DFT results

| Formula | Symmetry | System | Method | Remark | Result |
|---|---|---|---|---|---|
| ZrNbSn | I4/mmm | +1% biaxial strain in the (110) plane | HSE06 | - | DOS within ~0.2 eV of EF 0.429 states/eV per atom; strain-induced change in total energy 4.363 meV per atom; average in-plane stress (tensile positive) 3.247 GPa |
| TiGaB | P-6m2 | +1% biaxial strain in the (0001) plane, other dimensions held | HSE06 | - | DOS within ~0.2 eV of EF 0.111 states/eV per atom; strain-induced change in total energy 3.822 meV per atom; average in-plane stress (tensile positive) 4.873 GPa |
| tetragonal AgPdMg2 | P4/mmm | - | PBEsol | doubtful | DOS within ~0.2 eV of EF 0.342 states/eV per atom; average band velocity magnitude at EF 8.846 10⁵ m/s |
| orthorhombic Rh3Ru3MoW | Amm2 | - | HSE06 | - | DOS within ~0.2 eV of EF 0.374 states/eV per atom |
| orthorhombic AlInScMg | Pmmm | - | r2SCAN | - | DOS within ~0.2 eV of EF 0.307 states/eV per atom; average band velocity magnitude at EF 7.602 10⁵ m/s; unscreened plasma energy averaged over polarisation directions 5.028 eV; mean ρ0 × λ over crystal directions 16.29 10⁻¹⁶ Ω m² |
| W2Cr3Mo | Amm2 | - | LDA | - | DOS within ~0.2 eV of EF 0.688 states/eV per atom |
| tetragonal Al6CuLa | P4/mmm | - | r2SCAN | - | DOS within ~0.2 eV of EF 0.239 states/eV per atom; modulus of rigidity (Hill average) 48.09 GPa; E_Hill 120.8 GPa; elastic stiffness coefficient c11 119.5 GPa; elastic stiffness coefficient c12 54.81 GPa; elastic stiffness coefficient c13 60.97 GPa |
| Nb2W3Mo4 | P-3m1 | +0.5% biaxial strain in the (0001) plane | HSE06 | - | DOS within ~0.2 eV of EF 0.317 states/eV per atom; strain-induced change in total energy 1.015 meV per atom; average in-plane stress (tensile positive) 2.137 GPa |
| cubic InAl3Se4 | Pm-3m | +1.6% uniaxial strain along [110] | TM | doubtful | DOS within ~0.2 eV of EF 0.468 states/eV per atom |
| rhombohedral Mn3CrHf2 | R-3m | - | TASK | - | DOS within ~0.2 eV of EF 0.872 states/eV per atom; spin polarisation near the Fermi level -8.98 %; maximum site-projected spin moment 3.381 Bohr magnetons |
| rhombohedral GaW2C | R3m | - | PBEsol | - | DOS within ~0.2 eV of EF 0.625 states/eV per atom; average band velocity magnitude at EF 4.459 10⁵ m/s; modulus of rigidity (Hill average) 92.18 GPa; E_Hill 242.2 GPa; elastic stiffness coefficient c11 300.7 GPa; elastic stiffness coefficient c12 110.3 GPa |
| γ-TiAl | P4/mmm | - | rev-vdW-DF2 | - | DOS within ~0.2 eV of EF 0.917 states/eV per atom; average band velocity magnitude at EF 3.633 10⁵ m/s |
| tetragonal LiCa2SrN | P4/mmm | - | HSE06 | - | DOS within ~0.2 eV of EF 0.555 states/eV per atom |
| La2RhSe | P4/mmm | - | r2SCAN+SOC | - | DOS within ~0.2 eV of EF 0.745 states/eV per atom; average band velocity magnitude at EF 4.218 10⁵ m/s |
| tetragonal Pt2Ti | I4/mmm | - | BLYP | - | DOS within ~0.2 eV of EF 0.707 states/eV per atom; average band velocity magnitude at EF 2.976 10⁵ m/s |
| cubic Hf3SiC | Pm-3m | - | WC | - | DOS within ~0.2 eV of EF 0.700 states/eV per atom |
| trigonal Cu2MgSrSi2 | P-3m1 | on the lattice of SrMgPt2Si2 | r2SCAN+SOC | - | DOS within ~0.2 eV of EF 0.408 states/eV per atom |
| Pt6InAl | P4/mmm | - | r2SCAN | - | DOS within ~0.2 eV of EF 0.701 states/eV per atom |
| rhombohedral Al2CuBa | R-3m | - | LDA | - | DOS within ~0.2 eV of EF 0.788 states/eV per atom; average band velocity magnitude at EF 4.177 10⁵ m/s |
| monoclinic BiNiIn2AgSb | C2 | at 8 GPa | PBEsol | - | DOS within ~0.2 eV of EF 0.435 states/eV per atom |
| tetragonal ZnHfTi2 | I4/mmm | - | LDA | - | DOS within ~0.2 eV of EF 0.806 states/eV per atom; average band velocity magnitude at EF 2.373 10⁵ m/s |
| hexagonal ZrBaSe2 | P63/mmc | - | PBEsol | - | DOS within ~0.2 eV of EF 0.741 states/eV per atom |
| Y3SiC | Pm-3m | on the lattice of Sc3SiC | WC | - | DOS within ~0.2 eV of EF 0.310 states/eV per atom |
| rhombohedral Ga3Sr | R-3m | - | vdW-DF-cx | - | DOS within ~0.2 eV of EF 0.330 states/eV per atom; average band velocity magnitude at EF 7.782 10⁵ m/s |
| famatinite Cu3SbS4 | I-42m | +1% uniaxial strain along [100] | mBEEF | - | DOS within ~0.2 eV of EF 0.161 states/eV per atom |
| tetragonal IrRuSrSi2 | I-4m2 | - | MS-PBEl | - | DOS within ~0.2 eV of EF 0.449 states/eV per atom |
| rhombohedral ZnCo4Cr3 | R-3m | - | r2SCAN | - | DOS within ~0.2 eV of EF 0.781 states/eV per atom; spin polarisation near the Fermi level 71.05 %; maximum site-projected spin moment 1.410 Bohr magnetons |
| trigonal AlAgCo2 | P3m1 | -1% uniaxial strain along [1-100] | r2SCAN | - | DOS within ~0.2 eV of EF 0.441 states/eV per atom; average band velocity magnitude at EF 4.247 10⁵ m/s; spin polarisation near the Fermi level -36.42 %; maximum site-projected spin moment 2.077 Bohr magnetons; strain-induced change in total energy 0.580 meV per atom; uniaxial tensile stress (negative in compression) -1.540 GPa |
| TiCo4Ga | F-43m | on the lattice of LuCo4Ga | r2SCAN | doubtful | DOS within ~0.2 eV of EF 1.031 states/eV per atom; spin polarisation near the Fermi level -53.46 %; maximum site-projected spin moment 1.975 Bohr magnetons |
| TaRhRuCu | F-43m | - | WC | - | DOS within ~0.2 eV of EF 1.083 states/eV per atom; average band velocity magnitude at EF 2.697 10⁵ m/s |
| Fe2Pd2Al | R-3m | - | PBEsol+SOC | - | DOS within ~0.2 eV of EF 0.827 states/eV per atom; maximum site-projected spin moment 2.718 Bohr magnetons; maximum on-site orbital magnetic moment (absolute value) 0.057 Bohr magnetons |
| rhombohedral SnLu2N | R-3m | - | rev-vdW-DF2 | - | DOS within ~0.2 eV of EF 0.259 states/eV per atom; average band velocity magnitude at EF 6.593 10⁵ m/s |